- cubic CrSn (space group P213), cell parameters taken from CrGe: DFT (PBEsol) average nearest-neighbour interatomic distance 2.433 angstrom, average Sn-site bond length (13 nearest neighbors) 2.698 angstrom
- Cu2Cr3TaS8 (space group R-3m), spins up-up-down: DFT (PBEsol) average nearest-neighbour interatomic distance 2.266 angstrom
- monoclinic Mg6Te5Se (space group C2/m), shear strain of +3.6% between the [001] and [010] directions: hybrid DFT (HSE06) average nearest-neighbour interatomic distance 2.843 angstrom, shortest Te nearest-neighbour distance 2.884 angstrom, longest Te–neighbour distance in the first coordination sphere 3.082 angstrom
- cubic Ga4As3Bi (space group P-43m), shear strain of +3% between the [001] and [110] directions: DFT (PBEsol) average nearest-neighbour interatomic distance 2.506 angstrom
- orthorhombic Ti2TaMoGe2 (space group Pmc21), cell parameters taken from Hf2TaMoGe2: DFT (r2SCAN) average nearest-neighbour interatomic distance 2.651 angstrom, average first-shell bond length around the Ti site 2.890 angstrom
- tetragonal BaCrS2 (space group P4/nmm), up-up-down-down antiferromagnetic order: DFT (PBEsol) average nearest-neighbour interatomic distance 2.539 angstrom
- orthorhombic SrYKSe3 (space group Cmcm), cell parameters taken from SrYAgSe3: DFT (r2SCAN) average nearest-neighbour interatomic distance 2.839 angstrom, average K-site bond length (4 nearest neighbors) 2.794 angstrom
- tetragonal MnBeSe2 (space group I-42d), cell parameters taken from MgBeSe2: DFT (r2SCAN) average nearest-neighbour interatomic distance 2.339 angstrom, average Mn-site bond length (4 nearest neighbors) 2.555 angstrom
- rhombohedral DyPo (space group R-3m), under biaxial strain of +2.4% in the (11-20) plane, other dimensions fixed: DFT (PBEsol) average nearest-neighbour interatomic distance 3.214 angstrom, shortest Dy nearest-neighbour distance 3.214 angstrom, longest Dy–neighbour distance in the first coordination sphere 3.251 angstrom
- monoclinic Cr2MoTe6 (space group C2/m), cell parameters taken from V2MoTe6: r2SCAN+rVV10 (remark: doubtful) average nearest-neighbour interatomic distance 2.669 angstrom, average Cr-site bond length (8 nearest neighbors) 2.863 angstrom
- monoclinic Mg3Y2Co2 (space group C2/m), under biaxial strain of +4.5% in the (010) plane, other dimensions fixed: DFT (r2SCAN) average nearest-neighbour interatomic distance 2.657 angstrom, shortest Y nearest-neighbour distance 2.908 angstrom, longest Y–neighbour distance in the first coordination sphere 3.916 angstrom
- YTi2As3 (space group I4/mmm), on the lattice of YSc2As3: DFT (r2SCAN) average nearest-neighbour interatomic distance 2.665 angstrom, average Ti-site bond length (6 nearest neighbors) 2.783 angstrom
- trigonal TiSn2Pt2S10 (space group P3m1), cell parameters taken from TiSn2Pt2Se10: r2SCAN+rVV10 average nearest-neighbour interatomic distance 2.517 angstrom, average S-site bond length (3 nearest neighbors) 2.517 angstrom
- orthorhombic ZrMo3 (space group Immm), cell parameters taken from TiMo3: DFT (r2SCAN) average nearest-neighbour interatomic distance 2.692 angstrom, average Zr-site bond length (14 nearest neighbors) 2.914 angstrom
- cubic Cd3ZnSe4 (space group P-43m), cell parameters taken from Cd3ZnS4: DFT (PBEsol) average nearest-neighbour interatomic distance 2.410 angstrom, average Se-site bond length (4 nearest neighbors) 2.475 angstrom
- orthorhombic CuFeCoSnGe (space group Pmma), 90° magnetic spiral: DFT (PBEsol) average nearest-neighbour interatomic distance 2.465 angstrom
- rocksalt yttrium nitride, under biaxial strain of +1.6% in the (110) plane, other dimensions fixed: hybrid DFT (HSE06) average nearest-neighbour interatomic distance 2.458 angstrom, shortest Y nearest-neighbour distance 2.458 angstrom, longest Y–neighbour distance in the first coordination sphere 2.478 angstrom
- TiSi2O6 (space group C2), +1.8% shear strain between [001] and [010]: DFT (r2SCAN) average nearest-neighbour interatomic distance 1.640 angstrom, shortest Si nearest-neighbour distance 1.616 angstrom, longest Si–neighbour distance in the first coordination sphere 1.624 angstrom
- tetragonal Ir2Al3 (space group I4/mmm), cell parameters taken from Co2Al3: DFT (r2SCAN) average nearest-neighbour interatomic distance 2.474 angstrom, average Ir-site bond length (8 nearest neighbors) 2.500 angstrom
- monoclinic Ag2CaSnO4 (space group P2/m), cell parameters taken from K2CaSnO4: DFT (r2SCAN) average nearest-neighbour interatomic distance 2.286 angstrom, average Ag-site bond length (6 nearest neighbors) 2.734 angstrom
- monoclinic zirconium titanate (space group P21), shear strain of +2.25% between the [010] and [001] directions: DFT (r2SCAN) average nearest-neighbour interatomic distance 1.966 angstrom, shortest Ti nearest-neighbour distance 1.833 angstrom, longest Ti–neighbour distance in the first coordination sphere 2.296 angstrom
- HfCoSi (space group Pnma), +2.4% biaxial strain in the (001) plane, other dimensions held: DFT (r2SCAN) average nearest-neighbour interatomic distance 2.473 angstrom, shortest Hf nearest-neighbour distance 2.715 angstrom, longest Hf–neighbour distance in the first coordination sphere 3.390 angstrom
- TiSn2S3Se3 (space group R3), +2% uniaxial strain along [11-20], other dimensions held: HSE06+D3 average nearest-neighbour interatomic distance 2.520 angstrom, shortest Se nearest-neighbour distance 2.639 angstrom, longest Se–neighbour distance in the first coordination sphere 2.693 angstrom
- monoclinic RuCo2Ni (space group Cm), shear strain of +1.5% between the [100] and [010] directions: DFT (PBEsol) average nearest-neighbour interatomic distance 2.460 angstrom, shortest Ru nearest-neighbour distance 2.490 angstrom, longest Ru–neighbour distance in the first coordination sphere 2.554 angstrom
- Mg12Zn2In3Ga (space group P-6), +3% biaxial strain in the (10-10) plane, other dimensions held: DFT (r2SCAN) average nearest-neighbour interatomic distance 2.907 angstrom, shortest In nearest-neighbour distance 2.948 angstrom, longest In–neighbour distance in the first coordination sphere 3.472 angstrom
- tetragonal BaLa2Nb2O9 (space group I4/mmm), +1% [100] uniaxial strain, lateral dimensions fixed: hybrid DFT (HSE06) average nearest-neighbour interatomic distance 2.118 angstrom, shortest O nearest-neighbour distance 1.825 angstrom, longest O–neighbour distance in the first coordination sphere 2.356 angstrom
- trigonal Be3Hg3SeTe5 (space group P3m1), +2% [0001] uniaxial strain, lateral dimensions fixed: DFT (r2SCAN) average nearest-neighbour interatomic distance 2.546 angstrom, shortest Se nearest-neighbour distance 2.232 angstrom, longest Se–neighbour distance in the first coordination sphere 2.232 angstrom
- orthorhombic Ca2Co2Cu (space group Immm), 120° magnetic spiral: DFT (PBEsol) average nearest-neighbour interatomic distance 2.575 angstrom
- triclinic Mg3PbZn2S6 (space group P1), cell parameters taken from Mg3HgZn2S6: DFT (PBEsol) average nearest-neighbour interatomic distance 2.386 angstrom, average Pb-site bond length (4 nearest neighbors) 2.768 angstrom
- monoclinic PdNiCu3 (space group C2/c), cell parameters taken from PdAuCu3: DFT (r2SCAN) average nearest-neighbour interatomic distance 2.608 angstrom, average Ni-site bond length (12 nearest neighbors) 2.672 angstrom
- trigonal Fe3Ir2Ni5 (space group P3m1), cell parameters taken from Fe3Co2Ni5: DFT (PBEsol) average nearest-neighbour interatomic distance 2.418 angstrom, average Ir-site bond length (12 nearest neighbors) 2.502 angstrom
- V5Se4 (space group I4/m), on the lattice of Cr5Se4: DFT (r2SCAN) average nearest-neighbour interatomic distance 2.532 angstrom, average first-shell bond length around the V site 2.568 angstrom